Calculated properties

* YLuF2Cl4 (C2): r²SCAN average volume per atom 20.0 Å³ per atom
* hexagonal yttrium disilicide (YSi2) (P6/mmm, #191), +3.6% shear, axes [0001] and [1-100]: r²SCAN lowest zone-centre optic mode frequency (negative when imaginary) 134.5 cm^-1
* tetragonal GaSr2O4 (I4/mmm, #139): HSE06 arithmetic mean of the Voigt and Reuss shear moduli 29.60 GPa, E_VRH 81.83 GPa, single-crystal elastic constant C11 180.1 GPa, single-crystal elastic constant C12 71.28 GPa, single-crystal elastic constant C13 80.23 GPa, single-crystal elastic constant C33 227.4 GPa
* tetragonal MoCs2OCl5 (I4mm, #107): PBEsol+SOC magnetic moment per atom 0.11 μ_B/atom
* hexagonal RhAuO2 (P63/mmc, #194): LDA (remark: without LO-TO splitting) maximum zone-center phonon frequency (no LO-TO splitting) 663 cm^-1
* trigonal CrTiSi3C5 (P3m1, #156): GGA-PBEsol average volume per atom 11.0 Å³ per atom
* tetragonal PbLiSb (P4/nmm, #129): PET-OMAD-S+D3(BJ) (machine-learned potential) average volume per atom 23.6 Å³ per atom
* rhombohedral W5Mo2 (R-3m, #166): PET-OMAD-S (machine-learned potential) average volume per atom 15.6 Å³ per atom
* trigonal SnCdPbS3 (P3m1, #156), +0.75% (0001) biaxial strain: HISS calculated bandgap 1.11 eV
* rhombohedral Zn2CdBeSe4 (R3m, #160): r²SCAN electron effective mass 0.14 m₀
* tetragonal InCuNi2 (I-4m2, #119): GGA-PBEsol lowest zone-centre optic mode frequency (negative when imaginary) 136.6 cm^-1, phonon-limited basal-plane resistivity at 300 K 7.731 μΩ·cm, phonon-limited resistivity along the c axis at 300 K 5.725 μΩ·cm, electron-phonon coupling constant λ 0.168, conduction-electron mean free path at 300 K 12.95 nm
* orthorhombic Zn3SSeTe (Imm2, #44): r²SCAN+SOC average volume per atom 23.5 Å³ per atom
* hexagonal BiTiSe2 (P-6m2, #187): rSCAN average volume per atom 24.7 Å³ per atom
* NiAlO3 (R-3): GGA-PBEsol (remark: without LO-TO splitting) maximum zone-center phonon frequency (no LO-TO splitting) 663 cm^-1
* monoclinic NiFe2B2 (P2/m, #10): HSE03 electronic density of states near the Fermi level (within about 0.4 eV) 0.363 states/eV per atom, near-E_F spin polarization -51.18 %, maximum local spin moment 3.013 Bohr magnetons
* Ca2InIO6 (R3): LC-ωPBE compression modulus 78 GPa